NaLiMnF₄ in P4₁22
functional: PBE+U
volume: 13 A^3/atom